Simulation summary

## CuCl2 (001) surface, reaction Cu* + 2 Cl* + 2 C2H6(g) → Cu vacancy + Cu(C2H5)2(g) + 2 HCl(g) at a top Cu atom (originally bonded to 4 Cl), 1.67 nm^2 surface supercell
RPBE//r2SCAN+rVV10 results
remark: r2SCAN+rVV10 missed its lab check on which materials etch; a lower magnetic state may exist; its electronic state is in doubt
overall reaction energy per removed atom: 4.21 eV

## isolated neutral Ti–Pb atom pair, lowest-energy state found, classical scattering from the repulsive branch, as a function of c.m. collision energy
scalar-relativistic MP2 results
remark: not checked against measurements; less sure, as one determinant describes the pair poorly
diffusion cross-section Q⁽¹⁾ at E = 100 eV: 4.96 Å²
diffusion cross-section Q⁽¹⁾ at E = 300 eV: 3.03 Å²
diffusion cross-section Q⁽¹⁾ at E = 1000 eV: 1.64 Å²
diffusion cross-section Q⁽¹⁾ at E = 3000 eV: 0.870 Å²

## silicon (110), monolayer hydrogen-terminated (one H per top Si atom), after 4.8 H per nm² are replaced by chlorine, 1.25 nm^2 surface supercell
r2SCAN+rVV10 results
mean QTAIM (Bader) atomic charge in the starting surface, surface Si subsequently bonded to 1 added Cl: 0.67 e
mean net atomic charge (Bader) after modification, surface Si with 1 added Cl neighbors: 0.57 e
average backbond length to Si before the modification for surface Si bound to 1 of the added Cl (intact backbonds only): 2.346 Å
post-modification average Si–Si back-bond distance (unbroken bonds) at surface Si sites with 1 added Cl: 2.339 Å

## cyclo-[C(CHCH3)CHCHCHCH] on Al-terminated RuAl(100)
detailed balance with unit sticking on optB88-vdW//rev-vdW-DF2 results
remark: the same calculation in rev-vdW-DF2 missed its lab check on binding energies
log10(k_d/s⁻¹) for desorption at 200 °C: -9.6
log10(k_d/s⁻¹) for desorption at 300 °C: -4.7
log10(k_d/s⁻¹) for desorption at 400 °C: -1.3